Calculated properties

formula; space group; system; method; energy relative to the unstrained cell [meV/atom]; mean in-plane stress, positive in tension [GPa]
orthorhombic As1 K1 O2; Pbcm; +2% biaxial strain in the (100) plane; MACE-MPA-0 (machine-learned potential); 3.821; 1.507